Compound, Symmetry, Method, Remark, Formation energy referenced to the Amm2 phases of Na2ZnFeF6 and Na2ZnCuF6 [meV/atom]
Na4Zn2FeCuF12, Cm, SevenNet-0 (machine-learned potential), doubtful: the cell and its end members may not have kept one structure, -3.015